Calculated properties

When gaseous As(SH)2 (name: bis(sulfanyl)arsenic) is calculated with binary-encounter-Bethe (BEB) theory on G0W0 levels//ωB97X-D3(BJ) (remark: this method missed its lab check), the peak total electron-impact ionization cross section is 13.1 Å².
When the gas-phase ligand exchange via proton transfer RuCl4 + HN(CH3)2 → Ru(N(CH3)2)Cl3 + HCl is calculated with ωB97X-D3(BJ), the Ru-N distance (new bond in the first product) is 1.77 Å, the Ru-N Mayer bond order (new bond in the first product) is 1.29, the Hirshfeld charge on the Ru in the first product is 0.50 e, the H-Cl distance (new bond in the second product) is 1.28 Å and the H-Cl Mayer bond order (new bond in the second product) is 0.99.
When the reaction H2Se(g) → SeH* + H* (dissociative adsorption; SeH goes to the In atom and H to the P atom) at the two atoms of one dimer (bare In and bare P) on clean InP(001)-2×4 with mixed dimers (2.77 nm² cell) is calculated with RPBE//r2SCAN+rVV10 (remark: r2SCAN+rVV10 missed its lab check on barriers), the activation barrier (from the adsorbed state) is 0.03 eV, the transition-state energy (relative to the separated reactants) is -0.03 eV and the reverse barrier is 0.97 eV.
We ran rev-vdW-DF2 on an ordered monolayer of the phosphonic acid C4H11O3P (R-PO(OH)2 → RPO3H* + ½ H2, R = butyl) on pristine Pd(111) (molecules packed at 5.09 per nm², 1 to a cell) (remark: this kind of calculation missed its lab check; r2SCAN+rVV10's magnetism here may be an artefact; such tilts were far too large) and found that its tilt of the tails from the surface normal is 37 degrees.